Simulation summary

| Compound | Symmetry | System | Functional | Remark | net magnetic moment μ [Bohr magnetons per atom] |
|---|---|---|---|---|---|
| Mo2CrN | P63/mmc | - | DFT-HSE06 | - | 0.70 |
| VSn3S4Te4 | P3m1 | - | DFT (LDA) | - | 0.10 |
| MnCo2Pd9 | P4/mmm | on the lattice of MnCo2Ni9 | DFT-HSE06 | - | 0.97 |
| PrAgAl₃ | I4mm | (100) biaxial strain, ε = +1.5% | DFT-r2SCAN | - | 0.48 |
| BiVO3 | R3c | on the lattice of BiNiO3 | vdW-DF-C09 | - | 0.40 |
| manganese monoselenide (MnSe) | P-3m1 | +2% biaxial strain parallel to (0001) | DFT (LDA) | - | 0.00 |
| Zn$_3$Pt$_2$Ce | P6/mmm | -3% biaxial strain parallel to (0001) | DFT-r2SCAN | - | 0.12 |
| CeAu2Sn2 | I4/mmm | - | DFT-r2SCAN | doubtful | 0.24 |
| Al$_4$Co$_5$Fe | P4/mmm | under 20 GPa pressure | mBEEF | - | 0.55 |
| Gd2Ag2In | P4/mbm | on the lattice of Gd2Ni2In | DFT-HSE06 | - | 3.01 |
| CoFeSi | P6$_3$/mmc | - | DFT-r2SCAN | - | 1.06 |
| Mn$_2$AgSbTe$_4$ | I-42m | using the AgCu$_2$SbTe$_4$ cell parameters | DFT-r2SCAN | - | 1.24 |
| ReSnS$_4$ | C2/m | using the SnReSe$_4$ cell parameters | DFT-PBEsol | - | 0.21 |
| PtCoO$_4$ | I4$_1$md | ferromagnetically ordered | rMS-RPBEl | - | 0.16 |
| P3-type VNaS$_2$ | - | uniaxially strained by +2% along [11-20] | DFT (LDA) | not the ground state | 0.50 |
| Sn2VMo2Se10 | P-3m1 | - | r2SCAN+rVV10 | - | 0.10 |
| MoPO₅ | #15 | - | SCAN0 | - | 0.14 |
| Fe$_3$Pd$_2$Co$_3$ | P3m1 | - | DFT (LDA) | doubtful | 0.52 |
| Ca2Co2CuO5 | Amm2 | +2% biaxial strain in the (001) plane, other dimensions held | DFT-r2SCAN | - | 0.48 |
| MnCoNi2 | Pmmm | - | r2SCAN+rVV10 | - | 0.00 |
| CaCoNiPb2 | P42/mmc | - | DFT-r2SCAN | - | 0.31 |
| chromous sulfide (CrS) | P6$_3$/mmc | using the CrSe cell parameters | vdW-DF-cx | - | 1.99 |
| chromium diarsenide (CrAs$_2$) | Pnn2 | under 7.5 GPa pressure | DFT-HSE06 | - | 0.00 |
| Co$_5$W | Amm2 | - | DFT-PBEsol | - | 0.79 |